Simulation summary

bare (100) face of TiN, RuO4 adsorbed on a full inhibitor layer of methanethiol (bound by MeSH → CH3S* + ½ H2; 6.2 per nm²), simulation cell cross-section 1.78 nm² / transition-state theory on r2SCAN+rVV10 (remark: not checked against measurements; with estimated vibrations) / Arrhenius activation energy of molecular desorption (250 °C) 2.21 eV / log10 of the prefactor of molecular desorption in s⁻¹ (250 °C) 17.8 / log10 of the rate constant of molecular desorption in s⁻¹ (150 °C) -8.5 / log10 of the rate constant of molecular desorption in s⁻¹ (250 °C) -3.5 / log10 of the rate constant of molecular desorption in s⁻¹ (350 °C) -0.1
amorphous MoO3 with 4.1 OH per nm² (a model of molybdenum's native oxide), carrying the product of O-H* + Ru(EtCp)(dmpd) → O-Ru(EtCp)* + Hdmpd, H2 adsorbed, simulation cell cross-section 1.46 nm² / transition-state theory on rev-vdW-DF2//r2SCAN+rVV10 (remark: not checked against measurements; one patch of a glass that a learned potential made; the precursor's own reaction is doubtful) / Arrhenius activation energy of molecular desorption (250 °C) 0.01 eV / log10 of the rate constant of molecular desorption in s⁻¹ (150 °C) 12.4 / log10 of the rate constant of molecular desorption in s⁻¹ (250 °C) 12.4 / log10 of the rate constant of molecular desorption in s⁻¹ (350 °C) 12.4 / log10 of the rate constant of molecular desorption in s⁻¹ (450 °C) 12.4
bare (100) face of TiC, reaction Hf(NEtMe)4 → Hf(NEtMe)3* + NEtMe* (Hf(NEtMe)4 = tetrakis(ethylmethylamido)hafnium), simulation cell cross-section 1.21 nm² / RPBE//r2SCAN+rVV10 (remark: r2SCAN+rVV10 missed its lab check on barriers; a higher saddle may lie on the way; crowded by its periodic images) / activation barrier (from the adsorbed state) 0.82 eV / transition-state energy (relative to the separated reactants) 2.25 eV
amorphous SiO2 with 4.1 OH per nm², reaction Co(CO)3(NO) → Co(CO)2(NO)* + CO at a full inhibitor layer of (dimethylamino)trimethylsilane (bound by SiMe3(NMe2) + H* → SiC3H9* + C2H7N; 2.8 per nm²), 1.45 nm² cell, gas at 10 Pa / transition-state theory on HSE06-D3(BJ)//r2SCAN+rVV10 (remark: not checked against measurements; its electronic state is in doubt; one patch of a glass that a learned potential made; the slab has a lower form; with estimated vibrations) / log10 of the net rate per site in s⁻¹, ignoring competing reactions (150 °C) -11.2 / log10 of the net rate per site in s⁻¹, ignoring competing reactions (250 °C) -8.9 / log10 of the net rate per site in s⁻¹, ignoring competing reactions (350 °C) -7.4
Mo(cht)(CO)$_3$-dosed a-HfO$_2$, 6.7 OH/nm², i.e. Mo(cht)(CO)$_3$ → Mo(cht)(CO)$_2$* + CO, reaction Mo(cht)(CO)2* + H2 → MoH(CO)2(cht·H)*, 1.19 nm² supercell, gas pressure 10 Pa / transition-state theory on rev-vdW-DF2//r2SCAN+rVV10 (remark: not checked against measurements; a barrierless path may exist; a lower path may exist; one patch of a glass that a learned potential made; the precursor's own reaction is doubtful; the product can fall back, so it assumes a further step that takes 1 s; the reference surface relaxed to a lower form; the saddle may be that of another motion; the surface rearranged as it relaxed) / log10 of the net rate per site in s⁻¹, ignoring competing reactions (150 °C) -15.7 / log10 of the net rate per site in s⁻¹, ignoring competing reactions (250 °C) -14.6 / log10 of the net rate per site in s⁻¹, ignoring competing reactions (350 °C) -14.0 / log10 of the net rate per site in s⁻¹, ignoring competing reactions (450 °C) -13.6
disordered RuO$_2$ layer on Ru(0001), with 3.8 OH per nm² (a model of ruthenium's native oxide), reaction Ru(EtCp)2 → C14H17Ru* + H* (by C-H scission; Ru(EtCp)2 = bis(ethylcyclopentadienyl)ruthenium) at a full inhibitor layer of bis(dimethylamino)dimethylsilane (bound by SiMe2(NMe2)2 + H* → SiC4H12N* + C2H7N; 1.9 per nm²), less one molecule per cell,, simulation cell cross-section 1.57 nm² / r2SCAN+rVV10 (remark: not checked against measurements; an unconfirmed saddle; its electronic state is in doubt; one patch of a glass that a learned potential made) / activation barrier (from the adsorbed state) 1.13 eV
model native oxide of Cu: Cu$_2$O(100), bridging OH coverage 5.6 per nm², reaction O-H* + hexyne → O-(hexyne·H)* (with one of the surface's O pulled off it and onto the C; hexyne = 3-hexyne), simulation cell cross-section 1.43 nm² / optB88-vdW//r2SCAN+rVV10 (remark: r2SCAN+rVV10 missed its lab check on barriers; a lower path may exist) / activation barrier (from the adsorbed state) 1.41 eV / transition-state energy (relative to the separated reactants) 0.60 eV
clean (001) surface of C54-TiSi$_2$, reaction Hf(NMe2)4 → C8H23HfN4* + H* (by C-H scission; Hf(NMe2)4 = tetrakis(dimethylamido)hafnium) at a full inhibitor layer of butanal (bound by butanal → C4H7O* + H*; 3.8 per nm²), 1.57 nm² supercell, gas pressure 10 Pa / transition-state theory on optB88-vdW//r2SCAN+rVV10 (remark: not checked against measurements; a product has no bond to the surface, and might desorb; an unconfirmed saddle; assumes that the H is carried off; the inhibitors move aside, over an unknown barrier; the slab has a lower form; with estimated vibrations) / log10 of the net rate per site in s⁻¹, ignoring competing reactions (150 °C) -3.9 / log10 of the net rate per site in s⁻¹, ignoring competing reactions (250 °C) -4.5 / log10 of the net rate per site in s⁻¹, ignoring competing reactions (350 °C) -5.0